First-principles data

Crystal  Space group  Case  Theory  Result
Lu10PN  P2/m  -  DFT (r2SCAN)  lowest optical phonon at the zone centre (negative if imaginary) 28.95 cm⁻¹
B2 KH  -  -2.4% biaxial strain in the (001) plane  optPBE-vdW  lowest optical phonon at the zone centre (negative if imaginary) 451.4 cm⁻¹
LaAgZnIn  F-43m  -  DFT (PBEsol)  lowest optical phonon at the zone centre (negative if imaginary) 98.83 cm⁻¹
Sc2InAl3N6  P-3m1  -  DFT (r2SCAN)  lowest optical phonon at the zone centre (negative if imaginary) 97.38 cm⁻¹; mean lattice thermal conductivity at 300 K 12.54 W/(m K); lattice thermal conductivity across the c axis at 300 K 13.55 W/(m K); lattice thermal conductivity along the c axis at 300 K 10.54 W/(m K); mean lattice thermal conductivity at 300 K with a single isotope of each element 12.55 W/(m K)
BaAu2In2  I4/mmm  -  hybrid DFT (HSE06)  lowest optical phonon at the zone centre (negative if imaginary) 49.39 cm⁻¹
TaWB  Cmcm  -  DFT (PBEsol)  lowest optical phonon at the zone centre (negative if imaginary) 129.9 cm⁻¹; electron-phonon coupling constant λ 0.276; electrons' mean free path at 300 K 13.85 nm
MoNi2Ru  P4/mmm  -  MACE-MPA-0 (machine-learned potential)  lowest optical phonon at the zone centre (negative if imaginary) 110.0 cm⁻¹
SrSiAs2  I-42d  -  PET-OMat-S (machine-learned potential)  lowest optical phonon at the zone centre (negative if imaginary) 58.33 cm⁻¹
Hf5C  R-3m  -  rVV10  lowest optical phonon at the zone centre (negative if imaginary) 38.69 cm⁻¹
YCuGe  P63mc  on the lattice of YAuGe  DFT (r2SCAN)  lowest optical phonon at the zone centre (negative if imaginary) 78.05 cm⁻¹
HgBiOS  C2  -  DFT (r2SCAN)  lowest optical phonon at the zone centre (negative if imaginary) 11.02 cm⁻¹; mean electronic relative permittivity 8.467; long-wavelength refractive index (mean over directions) 2.910
LiSrP  P-6m2  +2.4% biaxial strain in the (11-20) plane  hybrid DFT (HSE06)  lowest optical phonon at the zone centre (negative if imaginary) 112.5 cm⁻¹